Simulation summary

According to optB88-vdW, the (100) surface of MgLaSn (P4/nmm) (18.4 Å film) has a surface energy σ of 1.1 J/m^2.

According to r2SCAN meta-GGA, the (110) tetragonal NbW4Mo5 surface (P4/mmm) (film thickness 8.9 Å) has a surface energy σ of 3.2 J/m^2.

According to DFT (PBEsol), the (110) surface of ZrTa2NbN4 (P4mm) (4.4 Å film) has a surface energy σ of 1.4 J/m^2.

According to DFT-LDA, the (001) surface of AgNO3 (P21212) (20.4 Å film) (remark: doubtful: it includes the strain energy of another functional's geometry) has a surface energy σ of 0.3 J/m^2.